First-principles data

ordered Ge₀.₇₅Si₀.₂₅C (space group Cm), (010) surface, film thickness 16.3 Å | r²SCAN | E_vac − E_F 4.92 eV